First-principles data

| Crystal | Space group | System | Theory | Remark | Result |
|---|---|---|---|---|---|
| Zr2WSi6 | C222, no. 21 | - | rVV10 | - | mean density of states in a window of roughly ±0.2 eV centred on EF 0.240 states/eV per atom |
| CdMg3S2Te2 | Pm, no. 6 | biaxially strained by +1.5% in the (001) plane | r²SCAN | without LO-TO splitting | maximum zone-center phonon frequency (no LO-TO splitting) 345 cm^-1 |
| Zr4AsC2S | P-6m2, no. 187 | at the lattice parameters of Zr4AsN2S | GGA-PBEsol | - | mean density of states in a window of roughly ±0.2 eV centred on EF 0.403 states/eV per atom |
| YAu2Al2 | I4/mmm, no. 139 | - | r²SCAN | - | ΔHf -0.8 eV per atom |
| K3O4F | I4/mmm, no. 139 | - | SevenNet-l3i5 (machine-learned potential) | - | atomic volume 19 Å³ per atom |
| CsSnCl3 | I4/mcm, no. 140 | - | r²SCAN | - | frequency of the lowest Γ-point optical mode (negative values denote imaginary frequencies) -91.50 cm^-1 |
| InGa2NSb2 | Cm, no. 8 | - | r²SCAN | - | unit cell dimension a 13.52 angstrom; cell length b 3.971 angstrom; unit-cell parameter c 5.728 angstrom; ρ 6.057 g/cm³; mean nearest-neighbour distance 2.253 angstrom; lattice angle β of the conventional cell 114.1 ° |
| Si7C | Pmm2 | -2.4% uniaxial strain along [010] | LDA | - | strain energy per atom 6.181 meV per atom; longitudinal stress in uniaxial tension (+) or compression (−) -4.865 GPa |